Crystal & Symmetry & Theory & Result \\
\hline
Cs$_{2}$Hg$_{3}$I$_{8}$ & Cm & r2SCAN+rVV10 & mean Bader charge on cesium atoms 0.84 e; mean Bader charge on mercury atoms 0.41 e; mean Bader charge on iodine atoms -0.36 e \\
Mg14FeAlO16 & Pmmm & DFT-HSE06 & size of the largest magnetic moment inside any iron atomic sphere 2.62 μB \\
BaSr(CN$_{2}$)Br$_{2}$ & Cm & DFT-r2SCAN & 5p orbital population per Ba atom (occupied states) 6.0; centroid of the occupied Ba 5p PDOS (E$_{VBM}$ = 0) -11.43 eV; 2p orbital population per C atom (occupied states) 1.9; centroid of the occupied C 2p PDOS (E$_{VBM}$ = 0) -4.15 eV; 2p orbital population per N atom (occupied states) 4.2; centroid of the occupied N 2p PDOS (E$_{VBM}$ = 0) -2.38 eV \\
CrZrTiO$_{6}$ & P4$_{2}$nm & r2SCAN+U & in-plane (ab) hole effective mass 2.1 m_0; hole effective mass along [001] 3.3 m_0 \\
K3Cm(PO4)2 & P21/m & DFT-r2SCAN & ΔE$_{hull}$ 0.0 meV/atom; cohesive energy per atom 5.33 eV/atom; ρ 4.61 g/cm3; total magnetization 0.00 μB per formula unit; formation energy per atom including spin-orbit coupling -2.764 eV/atom \\
Y$_{3}$Ag$_{2}$In$_{3}$ & P-62m & DFT-r2SCAN & ⟨V$_{Bader}$⟩(Y) 17.0 Å3; ⟨V$_{Bader}$⟩(Ag) 26.9 Å3; ⟨V$_{Bader}$⟩(In) 30.6 Å3 \\
Cd$_{2}$MnI$_{6}$ & P-31m & r2SCAN+U+rVV10 & Mn-projected spin moment magnitude from a calculation with spin-orbit coupling 4.63 μB \\
huntite (CaMg$_{3}$(CO$_{3}$)$_{4}$) & - & DFT-r2SCAN & in-plane (ab) hole effective mass 43 m_0 \\
WRu$_{3}$ & Pmm2 & DFT-r2SCAN & elastic stiffness constant C$_{11}$ 547 GPa; elastic stiffness constant C$_{12}$ 202 GPa; elastic stiffness constant C$_{13}$ 220 GPa; elastic stiffness constant C$_{22}$ 635 GPa; elastic stiffness constant C$_{23}$ 193 GPa; elastic stiffness constant C$_{33}$ 569 GPa \\
Rb$_{2}$SiSe$_{2}$S & C2/m & r2SCAN+rVV10 & Si–S nearest-neighbor distance 2.20 Å; Si–Se nearest-neighbor distance 2.22 Å; Rb–Se nearest-neighbor distance 3.35 Å \\
tetragonal ZrF$_{4}$ & - & DFT-r2SCAN & in-plane (ab) hole effective mass 3.1 m_0 \\
V$_{2}$Rh$_{3}$Pd & Cmmm & DFT-r2SCAN & V local moment 0.91 μB; Pd local moment -0.06 μB \\
Ca3Rh9Sn3Si2 & P-62m & DFT-r2SCAN & principal component of the electric field gradient at the calcium site 2.15 ×10²¹ V/m²; EFG asymmetry parameter η at the Ca site 0.26; unsigned quadrupole coupling constant (QCC) of Ca 2.12 MHz; maximum calcium nuclear quadrupole resonance (NQR) frequency 0.451 MHz; principal component of the electric field gradient at the tin site 9.82 ×10²¹ V/m²; EFG asymmetry parameter η at the Sn site 0.12 \\
VCr$_{6}$Mn$_{2}$ & C2/m & DFT-r2SCAN & mean Bader charge on vanadium atoms 0.51 e; mean Bader charge on chromium atoms 0.00 e; mean Bader charge on manganese atoms -0.25 e \\
Ba3Cu2PuO9 & C2/m & DFT-r2SCAN & Cu-projected spin moment magnitude from a calculation with spin-orbit coupling 0.58 μB; Pu-projected spin moment magnitude from a calculation with spin-orbit coupling 1.20 μB \\
ordered Cd$_{0.5}$Zn$_{0.5}$S & Pna2$_{1}$ & DFT-r2SCAN & m$_{e}$* (DOS) 0.18 m_0; effective density of states in the conduction band at 300 K 2e+18 cm^-3; energy offset of the second conduction band from the first 1.20 eV; hole effective mass 1.2 m_0; hole DOS mass m$_{dh}$ 1.7 m_0; VB effective density of states at 300 K 5.6e+19 cm^-3 \\